Simulation summary

With r2SCAN with HSE06 band edges, we obtain for F on the O site in Sc4In2O9 [P-3c1] (Wyck. 6f, x/a = 0.31, y/b = 0, z/c = 0.25) a unpaired electrons (charge +1) of 0.00, a unpaired electrons (charge 0) of 1 and a unpaired electrons (charge -1) of 0.00. With r2SCAN+rVV10 with HSE06 band edges, we obtain for P on the S site in germanium(IV) sulfide [P4_2/nmc] a unpaired electrons (charge +1) of 0.00, a unpaired electrons (charge 0) of 1 and a unpaired electrons (charge -1) of 0.00.